First-principles data

monoclinic Rh5Ir7 (space group C2/m) / r²SCAN / volume-normalised absorption cross-section of a small spherical particle in water over 400–700 nm: 6.9 μm²/μm³ / volume-normalised absorption cross-section of a small spherical particle in water over 700–1350 nm: 1.6 μm²/μm³
tetragonal SrPd2Zn9 (space group I41/amd) / r²SCAN / Pd 4d PDOS per atom integrated over occupied states: 9.6 / centroid of the occupied Pd 4d PDOS (EF = 0): -3.41 eV / Zn 3d PDOS per atom integrated over occupied states: 10 / centroid of the occupied Zn 3d PDOS (EF = 0): -7.50 eV
monoclinic Y6BiAs3P2 (space group C2/m) / r2SCAN+rVV10 / centroid of the occupied As 4s PDOS (EF = 0): -10.43 eV / As 4p PDOS per atom integrated over occupied states: 4.0 / centroid of the occupied As 4p PDOS (EF = 0): -2.36 eV / P 3p PDOS per atom integrated over occupied states: 4.0 / centroid of the occupied P 3p PDOS (EF = 0): -2.42 eV
orthorhombic CoPTe (space group Pmn21) / r²SCAN / plasma energy ħω_p: 1.28 eV / rms electron group velocity at EF: 3.31 ×10⁵ m/s / ρ·λ: 107 ×10⁻¹⁶ Ω m² / min. plasma freq.: 1.15 eV / max. plasma freq.: 1.47 eV / ρλ product along the best axis: 92.0 ×10⁻¹⁶ Ω m²
orthorhombic SrPtGe2 (space group Cmcm) / r²SCAN / E_form: -0.79 eV per atom
trigonal BaSrZn2SnSi (space group P3m1) / r²SCAN / K0: 46 GPa
C8H7N5O2 (space group P-1) / r2SCAN+rVV10 / energy above the convex hull: 408 meV atom⁻¹ / cohesive energy of the solid: 4.88 eV per atom / ρ: 1.56 g/cc
Sr3Rh4Ga2 (space group C2/m) / r²SCAN / real part of the relative permittivity at 633 nm: -0.62 / Im(ε) at 633 nm: 14